Simulation summary

UGaGe2 (space group P4/mmm, No. 123) by DFT-r2SCAN -> largest atomic moment 1.88 μB, magnetisation 0.00 T, size of the spin polarisation at Fermi level 0.00 %, lead of parallel spins over the best other order -75 meV per magnetic atom
Bi2WO6 (space group C2/m, No. 12), (20-1) surface by band alignment (HSE06, as a correction to r²SCAN+rVV10) -> margin for making hydrogen at pH 7 by HSE06 -0.11 eV, margin for making oxygen at pH 7 by HSE06 2.11 eV, limiting margin for splitting neutral water by HSE06 at the most stable face -0.11 eV